First-principles data

compound, case, theory, remark, result
Cl_O defect in amorphous In2O3, "in place of an O atom that had three In neighbors at 2.04, 2.05 and 2.10 Å, Fermi level at the bottom of the conduction band, with 1/2 Cl2 and 1/2 O2 as references", DFT-HSE06, a learned potential made the glass; not checked against measurements; one site in one model; may include the glass's own relaxation; includes a lasting rearrangement of the glass, formation energy (charge +1) 1.16 eV
atomic C adsorbed on Mo(110) precovered with 7.1 CO per nm², 1.12 nm² cell, optB88-vdW//rev-vdW-DF2, "the same calculation in rev-vdW-DF2 missed its lab check on clean surfaces; the layer rearranges into a higher form than its reference, and a lower one may exist", formation energy (against CH4(g) and H2(g)) 1.10 eV; change in adsorption energy from the clean surface (positive if weaker) 0.18 eV